Computed values

Within LDA, the (10-10) face of YAu4Zn3 (R-3m, #166) (thickness t = 5.1 Å) is found to have an electronic DOS in a window of about ±0.2 eV centered on the Fermi energy of 0.479 states/eV per atom.
The (100) face of YPtAg2 (I4/mmm, #139) (thickness t = 8.0 Å) was studied in WC, where its electronic DOS in a window of about ±0.2 eV centered on the Fermi energy equals 0.531 states/eV per atom.
The (110) face of YNb2Ru3 (P4/mmm, #123) (thickness t = 8.9 Å) was studied in HSE06, where its electronic DOS in a window of about ±0.2 eV centered on the Fermi energy equals 0.537 states/eV per atom.
Within PBEsol, MgSc4AgZn2 (R-3m, #166) is found to have an electronic DOS in a window of about ±0.2 eV centered on the Fermi energy of 0.885 states/eV per atom, a VRH shear modulus G of 36.82 GPa, a VRH Young's modulus of 94.89 GPa, a second-order elastic constant C11 of 137.9 GPa, a second-order elastic constant C12 of 50.26 GPa and a second-order elastic constant C13 of 36.52 GPa.
Within r2SCAN+SOC, the (11-20) face of Zn2InSb2 (P-3m1, #164) (thickness t = 6.5 Å) is found to have an electronic DOS in a window of about ±0.2 eV centered on the Fermi energy of 0.351 states/eV per atom.
The (010) face of Ti5MoC6 (C2/m, #12) (thickness t = 9.1 Å) was studied in r2SCAN, where its electronic DOS in a window of about ±0.2 eV centered on the Fermi energy equals 0.414 states/eV per atom.
Within r2SCAN, the (11-20) face of Nb3CrAl2C2 (P3m1, #156) (thickness t = 7.6 Å) is found to have an electronic DOS in a window of about ±0.2 eV centered on the Fermi energy of 0.559 states/eV per atom, a spin polarisation near the Fermi level of 18.56 % and a largest atomic spin magnetic moment of 2.723 μ_B.
A thin film exposing the (110) face of BaCa2Mg (~12 Å thick, indexed on the ordered crystal's axes, outermost Ca replaced by Li) was studied in HSE06 (remark: doubtful), where its electronic DOS in a window of about ±0.2 eV centered on the Fermi energy equals 0.689 states/eV per atom.
Within PBEsol, Tc2P3 (C2/m, #12) is found to have an electronic DOS in a window of about ±0.2 eV centered on the Fermi energy of 0.288 states/eV per atom.
The (110) face of ordered LaP0.5As0.5 (P4/mmm, #123) (thickness t = 6.0 Å) was studied in WC, where its electronic DOS in a window of about ±0.2 eV centered on the Fermi energy equals 0.070 states/eV per atom.
The (101) face of Hf2Ge (I4/mcm, #140) (thickness t = 10.2 Å) was studied in SCAN, where its electronic DOS in a window of about ±0.2 eV centered on the Fermi energy equals 0.598 states/eV per atom.
The (101) surface of HfTa4Si3 (I4/mcm) (9.0 Å film) was studied in r2SCAN, where its electronic DOS in a window of about ±0.2 eV centered on the Fermi energy equals 0.522 states/eV per atom.
Within HISS, ordered PdIn0.5Al0.5 (P4/mmm, #123) is found to have an electronic DOS in a window of about ±0.2 eV centered on the Fermi energy of 0.240 states/eV per atom.
Within r2SCAN, the (110) face of Ba4PtAg2 (C2/m, #12) (thickness t = 13.5 Å) is found to have an electronic DOS in a window of about ±0.2 eV centered on the Fermi energy of 0.618 states/eV per atom.
Within optB88-vdW, the (100) face of SrMg4Ga2 (Cmmm, #65) (thickness t = 9.0 Å) (remark: doubtful) is found to have an electronic DOS in a window of about ±0.2 eV centered on the Fermi energy of 0.464 states/eV per atom.
Ag3Al (R-3m) was studied in r2SCAN+rVV10, where its electronic DOS in a window of about ±0.2 eV centered on the Fermi energy equals 0.281 states/eV per atom.
The (100) surface of Ag2H2F5 (Immm) (3.5 Å film) was studied in r2SCAN, where its electronic DOS in a window of about ±0.2 eV centered on the Fermi energy equals 0.391 states/eV per atom.
Within LDA, the (11-20) face of FeCo7 (P-6m2, #187) (thickness t = 6.1 Å) (remark: doubtful: the cells may differ in a second way, such as a distortion that only some of them made, so their differences needn't come from the stated change) is found to have an electronic DOS in a window of about ±0.2 eV centered on the Fermi energy of 1.152 states/eV per atom.
The (10-10) face of Pt3SeTe5 (P31m, #157) (thickness t = 12.1 Å) was studied in PBEsol, where its electronic DOS in a window of about ±0.2 eV centered on the Fermi energy equals 0.437 states/eV per atom.
Within MS-PBEl, the (100) face of YFe4As2 (P4_2/mnm, #136) (thickness t = 3.6 Å) is found to have an electronic DOS in a window of about ±0.2 eV centered on the Fermi energy of 0.573 states/eV per atom, a spin polarisation near the Fermi level of -0.07 % and a largest atomic spin magnetic moment of 2.627 μ_B.
Within BLYP, a thin film exposing the (010) face of silver(II,III) oxide (Ag3O4) (approximately 9 Å thick) is found to have an electronic DOS in a window of about ±0.2 eV centered on the Fermi energy of 0.603 states/eV per atom.
The (100) surface of YPd3Au4 (Immm) (9.9 Å film) was studied in HSE06, where its electronic DOS in a window of about ±0.2 eV centered on the Fermi energy equals 0.274 states/eV per atom.
Within vdW-DF3-opt2, the (110) face of Ta5Mo4Pt (P4/mmm, #123) (thickness t = 4.6 Å) is found to have an electronic DOS in a window of about ±0.2 eV centered on the Fermi energy of 1.108 states/eV per atom.
Within LDA, the (001) face of Ag3Sn4 (C2/m, #12) (thickness t = 16.6 Å) (remark: doubtful) is found to have an electronic DOS in a window of about ±0.2 eV centered on the Fermi energy of 0.397 states/eV per atom.
Within HSE06, the (001) face of Y4Ge2N (I4/mmm, #139) (thickness t = 22.6 Å) is found to have an electronic DOS in a window of about ±0.2 eV centered on the Fermi energy of 0.606 states/eV per atom.
Within SG4, Ti3MoCu2 (P4/mmm, #123) is found to have an electronic DOS in a window of about ±0.2 eV centered on the Fermi energy of 1.211 states/eV per atom.
The (10-10) surface of Mg3La3AuIn2 (P-62m) (13.3 Å film) was studied in BLYP, where its electronic DOS in a window of about ±0.2 eV centered on the Fermi energy equals 1.109 states/eV per atom.
Within r2SCAN+D3(BJ), Ti5Rh4Pd (P4/mmm, #123) is found to have an electronic DOS in a window of about ±0.2 eV centered on the Fermi energy of 1.120 states/eV per atom.
Within optB86b-vdW, a (001) film of ScHfAg (about 12 Å thick ({001} on the underlying tetragonal axes)) is found to have an electronic DOS in a window of about ±0.2 eV centered on the Fermi energy of 1.694 states/eV per atom.
Within optB88-vdW, the (100) face of Pd4Au2Cu5 (C2/m, #12) (thickness t = 12.8 Å) (remark: doubtful) is found to have an electronic DOS in a window of about ±0.2 eV centered on the Fermi energy of 0.359 states/eV per atom.
The (101) surface of YGa6 (P4/nbm) (9.2 Å film) was studied in LDA, where its electronic DOS in a window of about ±0.2 eV centered on the Fermi energy equals 0.427 states/eV per atom.
Within HSE06, a (100) film of In8Al (about 10 Å thick, with Cd for the outermost In) is found to have an electronic DOS in a window of about ±0.2 eV centered on the Fermi energy of 0.321 states/eV per atom.